Computed values

Crystal, Space group, Method, Result
Ba3CdSb2O9, P-3m1, SevenNet-0 (machine-learned potential), shear modulus (Hill average) 59.30 GPa; Young's modulus (Hill average) 151.3 GPa; elastic constant C11 195.5 GPa; elastic constant C12 70.45 GPa; elastic constant C13 70.29 GPa; elastic constant C33 197.3 GPa
YGe₂TaO₈, "I4̄m2, #119", MACE-MPA-0 (machine-learned potential), shear modulus (Hill average) 75.59 GPa; Young's modulus (Hill average) 199.7 GPa; elastic constant C11 309.2 GPa; elastic constant C12 74.40 GPa; elastic constant C13 131.6 GPa; elastic constant C33 418.4 GPa
Ge₉Si, "R3m, #160", MACE-MPA-0 (machine-learned potential), shear modulus (Hill average) 43.20 GPa; Young's modulus (Hill average) 108.7 GPa; elastic constant C11 140.0 GPa; elastic constant C12 46.31 GPa; elastic constant C13 38.09 GPa; elastic constant C33 148.2 GPa
cubic InN, -, PBEsol, shear modulus (Hill average) 52.73 GPa; Young's modulus (Hill average) 140.0 GPa; elastic constant C11 172.9 GPa; elastic constant C12 116.8 GPa; elastic constant C44 80.31 GPa; Poisson's ratio (Hill average) 0.328